H at a regular Si–Si bond near the interface of SiO2 on Si0.75Ge0.25(001) held at the Si lattice constant by strain, distance from interface 1 into the Si0.75Ge0.25: 1.5 Å; HSE06 (remark: one site in one model; the passivant doesn't stay bonded at the defect; the defect moves or rebonds away from this site; not checked against measurements); H dissociation energy to an interstitial site 8.3 Å into Si0.75Ge0.25, EF at EV of Si0.75Ge0.25 (positive if bound) 0.87 eV; E_bind(H) w.r.t. H_i 8.3 Å into Si0.75Ge0.25, positive if bound, EF = E_midgap of Si0.75Ge0.25 1.28 eV; binding energy (bound if positive) versus interstitial H at a depth of 8.3 Å in Si0.75Ge0.25, Fermi energy at the CBM of Si0.75Ge0.25 0.96 eV